DFT results

DD-r2SCANH run on Mo2Se3Te [P-6m2], point defect Br_{Te}, 1 in every 6 substituted finished: calculated E_LUMO − E_HOMO = 0.000 eV, largest local spin magnetic moment μ_spin = 0.180 μ_B
DD-r2SCANH run on LiH2SeI [Pmma], point defect Sb_{Se}, 1 in every 8 substituted finished: calculated E_LUMO − E_HOMO = 3.017 eV, total spin moment per cell = 1 μ_B
r2SCAN+SOC run on In3Ga3As2Sb4 [Cm], Si substituting for Ga (site 2 of 3), 11.1% Si finished: calculated E_LUMO − E_HOMO = 0.000 eV
HSE run on MnGa2O4 (manganese gallate) [I-4], neutral point defect Va_{Mn}, 35 atoms per supercell finished: calculated E_LUMO − E_HOMO = 1.806 eV, total spin moment per cell = 18 μ_B, largest local spin magnetic moment μ_spin = 4.535 μ_B
GGA-PBEsol run on In2Al4AsSb5 [P1], neutral point defect Va_{Al} (site 3 of 4), 24 atoms per supercell finished: calculated E_LUMO − E_HOMO = 0.000 eV
r2SCAN+rVV10 run on WMo3S6Te2 [P-6m2], neutral S vacancy (site 1 of 3), 36-atom cell finished: calculated E_LUMO − E_HOMO = 0.000 eV
GGA-PBEsol run on In2Ga3AlAs6 [Pmm2] finished: calculated E_LUMO − E_HOMO = 0.163 eV
HSE run on SrV2O5 [P21/m], Rb substituting for Sr, 1 in 4 finished: calculated E_LUMO − E_HOMO = 0.000 eV
HSE run on Ga5AlAs2Sb4 [Pmm2], neutral point defect As_{Ga} (site 1 of 5), 24 atoms per supercell (remark: doubtful: the moment doesn't fit the electron count, so bands are partly filled on this k-mesh) finished: calculated E_LUMO − E_HOMO = 0.000 eV, total spin moment per cell = 0.500 μ_B, largest local spin magnetic moment μ_spin = 0.077 μ_B
GGA-PBEsol run on CdO (cadmium oxide) [Pmmn], neutral point defect Cd_{i}, 24 atoms per supercell finished: calculated E_LUMO − E_HOMO = 0.000 eV
TPSS run on In6N5As [P3m1], neutral point defect Va_{In} (site 6 of 6), 36 atoms per supercell (remark: doubtful: the moment doesn't fit the electron count, so bands are partly filled on this k-mesh) finished: calculated E_LUMO − E_HOMO = 0.000 eV
HSE run on HfZrTiPd4As4 [P1], neutral point defect Va_{Pd} (site 4 of 4), 33 atoms per supercell finished: calculated E_LUMO − E_HOMO = 0.000 eV
GW (G0W0 from r2SCAN) run on SO3 (sulfur trioxide) [P2_1/c], point defect Br_{O} (site 1 of 3), 1 in every 24 substituted finished: calculated E_LUMO − E_HOMO = 3.978 eV
HISS run on Sr2CoTaO6 [Fm-3m] (remark: doubtful: the cells may be in different spin or electronic states, so their differences needn't come from the stated change) finished: calculated E_LUMO − E_HOMO = 4.863 eV
LDA run on Y4ZnSe3 [Pm-3m] finished: calculated E_LUMO − E_HOMO = 0.000 eV
HSE run on TaAs2 [C2/m], neutral P interstitial, 36-atom cell finished: calculated E_LUMO − E_HOMO = 0.000 eV
LDA run on In3AlAs2Sb2 [Fmm2] (remark: doubtful: the k-points may have missed a band edge, or a crossing of bands) finished: calculated E_LUMO − E_HOMO = 0.041 eV
BEEF-vdW run on Bi3Te2S [P-3m1], Nb substituting for Bi (next to 3 S), 1 in 18 finished: calculated E_LUMO − E_HOMO = 0.000 eV
GGA-PBEsol run on Ag2ZnGeSe4 [I-4], Sn substituting for Ge, 1 in 5 finished: calculated E_LUMO − E_HOMO = 0.059 eV
HISS run on MgHfPt2Bi2 [Fdd2], point defect Zr_{Hf}, 1 in every 4 substituted finished: calculated E_LUMO − E_HOMO = 0.115 eV
GGA-PBEsol run on InGa5P6 [Pm], neutral Ga-on-P antisite (site 1 of 6), 24-atom cell finished: calculated E_LUMO − E_HOMO = 0.000 eV
r2SCAN+D3(BJ) run on Hf3ZrS2Se6 [P3m1], point defect P_{S} (site 1 of 2), 1 in every 8 substituted finished: calculated E_LUMO − E_HOMO = 0.000 eV
HISS run on CsTlBr4 (cesium tetrabromothallate(III)) [P2_12_12_1] finished: calculated E_LUMO − E_HOMO = 3.524 eV
GGA-PBEsol run on W2SnS4Se2, point defect Cl_{Se} (next to 1 Sn and 2 W) in a sheet, doped with 25% chlorine finished: calculated E_LUMO − E_HOMO = 0.000 eV
HISS run on NaScIn2Cl6 [R3], point defect Cd_{In} (site 2 of 2), 1 in every 8 substituted finished: calculated E_LUMO − E_HOMO = 1.825 eV, total spin moment per cell = 1 μ_B, largest local spin magnetic moment μ_spin = 0.515 μ_B
HISS run on BaRh2F12 [P-1] finished: calculated E_LUMO − E_HOMO = 3.079 eV, largest local spin magnetic moment μ_spin = 1.220 μ_B
LDA run on InGa5Sb6 [P2], point defect Si_{Sb} (next to 3 Ga and 1 In), 1 in every 12 substituted finished: calculated E_LUMO − E_HOMO = 0.000 eV
HSE run on Na2ScCrSe4 [P2/m], point defect Cl_{Se} (next to 1 Cr, 3 Na and 2 Sc), 1 in every 16 substituted finished: calculated E_LUMO − E_HOMO = 1.268 eV, total spin moment per cell = 13 μ_B, largest local spin magnetic moment μ_spin = 3.724 μ_B
LDA run on Cu4InSb [F-43m], point defect Cd_{Sb}, 1 in every 4 substituted finished: calculated E_LUMO − E_HOMO = 0.000 eV
LDA run on hexagonal ZnIn2S4 [P-3m1], Hg substituting for In (6-fold site), 1 in 12 (remark: doubtful: the moment doesn't fit the electron count, so bands are partly filled on this k-mesh) finished: calculated E_LUMO − E_HOMO = 0.000 eV
r²SCAN run on Sn6Ge7Si3 [Pm] finished: calculated E_LUMO − E_HOMO = 0.000 eV
GGA-PBEsol run on In5P2As3 [F222], point defect S_{As} (site 2 of 2), 1 in every 9 substituted finished: calculated E_LUMO − E_HOMO = 0.000 eV